Crystal; Space group; Functional; Result
RuSi4P4; P1; r²SCAN; "average Bader volume of Ru 17.8 Å^3; average Bader volume of Si 10.4 Å^3; average Bader volume of P 23.0 Å^3"
GdNi4Si; Cmmm; r²SCAN; cell volume per atom 13.4 Å^3/atom
TbS2; P2_1/c; r²SCAN; "shear elastic modulus 48.9 GPa; E 124 GPa; Poisson's ratio ν 0.26; density ρ 6.08 g cm⁻³; incompressibility K 86.6 GPa; universal elastic anisotropy index 0.25"
Mg14NiBi; P-6m2; r²SCAN; "plasma frequency 4.27 eV; RMS Fermi velocity 6.31 ×10⁵ m/s; λ × ρ_0 18.1 ×10⁻¹⁶ Ω m²; ω_p,min 4.21 eV; maximum plasma energy ħω_p 4.38 eV; ρλ product along the best axis 17.6 ×10⁻¹⁶ Ω m²"
Ac4NiAl3O12; I4/mmm; r²SCAN+U; computed band-gap energy 0.61 eV
CsRbNpO4; I4mm; r²SCAN+U; abs(m_spin) on Np (SOC) 0.90 μ_B
LuCuOS; P4/nmm; r²SCAN + SOC; r²SCAN energy gap with spin-orbit interaction 1.73 eV
Ba2AgAuBi2; P-6m2; r²SCAN+rVV10; "Ba 5p orbital occupancy per atom 6.0; occupied Ba 5p band centre relative to E_F -14.19 eV; Ag 4d orbital occupancy per atom 9.9; occupied Ag 4d band centre relative to E_F -5.13 eV; Au 5d orbital occupancy per atom 9.8; occupied Au 5d band centre relative to E_F -4.76 eV"
SrCa3F8; Pm-3m; r²SCAN; "shear elastic modulus 40.8 GPa; E 106 GPa; Poisson's ratio ν 0.29; density ρ 3.53 g cm⁻³; incompressibility K 85.1 GPa; universal elastic anisotropy index 0.30"
Sr2Au3Al4Sb; P-4m2; r²SCAN; "Sb 5p orbital occupancy per atom 3.6; occupied Sb 5p band centre relative to E_F -4.04 eV"
CaLa2Pt9; R-3m; r²SCAN; computed band-gap energy 0.00 eV
Ba2Nd2Cu2Ti2O11; P4/mmm; r²SCAN+U; "average Bader volume of Ba 21.7 Å^3; average Bader volume of Nd 15.6 Å^3; average Bader volume of Cu 9.9 Å^3; average Bader volume of Ti 6.6 Å^3; average Bader volume of O 12.2 Å^3"
Sr2MgIr2; Immm; r²SCAN; "Ir 5d orbital occupancy per atom 8.5; occupied Ir 5d band centre relative to E_F -2.18 eV"
ZnInGa6; P4/mmm; r²SCAN; "Zn 3d partial density of states at the Fermi level per eV per Zn atom 0.011; In 5s partial density of states at the Fermi level per eV per In atom 0.13; In 5p partial density of states at the Fermi level per eV per In atom 0.22; Ga 4s partial density of states at the Fermi level per eV per Ga atom 0.12; Ga 4p partial density of states at the Fermi level per eV per Ga atom 0.25"
Sn6TeSe3S2; C2/m; r²SCAN+rVV10; "average net Bader charge per Sn atom 0.91 e; average net Bader charge per Te atom -0.70 e; average net Bader charge per Se atom -0.89 e; average net Bader charge per S atom -1.03 e"
Ba3V2O8; R-3m; r²SCAN; "ab-plane hole mass 5.7 m_e; hole eff. mass (c direction) 2.2 m_e"